Simulation summary

r2SCAN-D4//rev-vdW-DF2 run on gaseous In2(C4H11OSi)2(CH2SiMe3)4 in the saturated vapor over solid In2(C4H11OSi)2(CH2SiMe3)4 (C4H11OSi has SMILES C[Si](C)(C)C[O-], CH2SiMe3 has SMILES C[Si](C)(C)[CH2-]), molecular crystal, space group P-1, 2 formula units per primitive cell, hypothetical packing copied from the Ga analogue (remark: the same calculation in rev-vdW-DF2 missed its lab check on differences between like compounds; melting and decomposition are ignored; this method overstates metal-organics' vapor pressures, on average over tenfold; a very soft mode may overstate the entropy and pressure) finished: mole fraction x at the 1 Torr vapor-pressure temperature = 1
rev-vdW-DF2 run on gaseous Sn3(Me)6S3 in the saturated vapor over solid Sn3(Me)6S3, crystalline molecular solid, P21/c symmetry, primitive-cell Z = 8 (remark: this method missed its lab check on differences between like compounds; melting and decomposition are ignored; this method overstates metal-organics' vapor pressures, on average over tenfold; this functional's sublimation energies depend on the pseudopotentials) finished: mole fraction x at the 1 Torr vapor-pressure temperature = 1